DFT results

r2SCAN+rVV10 run on RbMnTe₂ (space group I4̄m2, No. 119) finished: Rb 4p PDOS per atom integrated over occupied states = 6.0, rubidium 4p band centre (filled states only, Fermi level at zero) = -11.23 eV, Mn 3d PDOS per atom integrated over occupied states = 5.4, manganese 3d band centre (filled states only, Fermi level at zero) = -3.17 eV, Te 5s PDOS per atom integrated over occupied states = 1.8, tellurium 5s band centre (filled states only, Fermi level at zero) = -10.43 eV
DFT-r2SCAN run on MgRh₂ (space group P6₃/mmc, No. 194) (remark: metallic, and in good metals electrons carry most of the heat) finished: B/G ratio = 2.94, longitudinal acoustic velocity = 5.51 km s⁻¹, shear-wave speed cs = 2.66 km s⁻¹, mean acoustic wave velocity = 2.99 km s⁻¹, Debye temperature TD = 356 K, minimum phonon thermal conductivity = 0.96 W/m-K